First-principles data

We ran G0W0@ωB97X-D3(BJ)//ωB97X-D3(BJ) on gaseous c-C3F6 (name: hexafluorocyclopropane) and found that its binding energy of the occupied level numbered 1 from the HOMO, degenerate sets counted once is 12.4 eV, its binding energy of the occupied level numbered 2 from the HOMO, degenerate sets counted once is 16.2 eV, its binding energy of the occupied level numbered 3 from the HOMO, degenerate sets counted once is 16.7 eV, its binding energy of the occupied level numbered 4 from the HOMO, degenerate sets counted once is 17.1 eV, its binding energy of the occupied level numbered 5 from the HOMO, degenerate sets counted once is 17.7 eV and its binding energy of the occupied level numbered 6 from the HOMO, degenerate sets counted once is 19.9 eV.
We ran G0W0@ωB97X-D3(BJ)//ωB97X-D3(BJ) on gaseous As(tBu) (name: (tert-butyl)arsenic) (remark: not checked against measurements) and found that its binding energy of the occupied level numbered 1 from the HOMO, degenerate sets counted once is 8.6 eV, its binding energy of the occupied level numbered 2 from the HOMO, degenerate sets counted once is 9.5 eV, its binding energy of the occupied level numbered 3 from the HOMO, degenerate sets counted once is 10.0 eV, its binding energy of the occupied level numbered 4 from the HOMO, degenerate sets counted once is 12.1 eV, its binding energy of the occupied level numbered 5 from the HOMO, degenerate sets counted once is 13.3 eV and its binding energy of the occupied level numbered 6 from the HOMO, degenerate sets counted once is 13.9 eV.
When gaseous AlH2(AsH3) (name: (arsine)dihydridoaluminium) is calculated with G0W0@ωB97X-D3(BJ)//ωB97X-D3(BJ) (remark: not checked against measurements), the binding energy of the occupied level numbered 1 from the HOMO, degenerate sets counted once is 6.9 eV, the binding energy of the occupied level numbered 2 from the HOMO, degenerate sets counted once is 10.4 eV, the binding energy of the occupied level numbered 3 from the HOMO, degenerate sets counted once is 10.7 eV, the binding energy of the occupied level numbered 4 from the HOMO, degenerate sets counted once is 11.1 eV, the binding energy of the occupied level numbered 5 from the HOMO, degenerate sets counted once is 13.8 eV and the binding energy of the occupied level numbered 6 from the HOMO, degenerate sets counted once is 14.3 eV.
When gaseous SiMe3(OAc) (name: (acetato)trimethylsilane) is calculated with G0W0@ωB97X-D3(BJ)//ωB97X-D3(BJ), the binding energy of the occupied level numbered 1 from the HOMO, degenerate sets counted once is 10.5 eV, the binding energy of the occupied level numbered 2 from the HOMO, degenerate sets counted once is 10.9 eV, the binding energy of the occupied level numbered 3 from the HOMO, degenerate sets counted once is 11.1 eV, the binding energy of the occupied level numbered 4 from the HOMO, degenerate sets counted once is 11.9 eV, the binding energy of the occupied level numbered 5 from the HOMO, degenerate sets counted once is 12.4 eV and the binding energy of the occupied level numbered 6 from the HOMO, degenerate sets counted once is 13.7 eV.